Within PBE, orthorhombic IrCo$_5$ (Amm2) (at 6 GPa) is found to have a first-shell Ir bond distance (max.) of 2.572 Å and a volume strain ε$_V$ of -2.563 %.